Compound  Case  Theory  Remark  E_seg of Ga from mid-film, negative = favorable [eV per Ga]
vacuum-separated Hf0.5Zr0.5O2 (001) slab containing 6 cation planes and constructed from the non-centrosymmetric orthorhombic structure (space group Pca2_1)  c-axis polar, Hf and Zr planes alternating, (1×2) cell, 2 OH⁻ adsorbed at the positive polar face and 2 H⁺ at the negative polar face, 2 Ga substituted for Hf and 1 O vacancy in each 53 Å² cell, dopants in the first cation layer of the positive polar face  LDA on r2SCAN+rVV10 geometries  the same calculation in r2SCAN+rVV10 missed its lab check; the doped film is only metastable with the dopants in the middle; includes a lasting rearrangement of the host with the dopants in the middle; includes a rearrangement of a face with the dopants in the middle  -0.565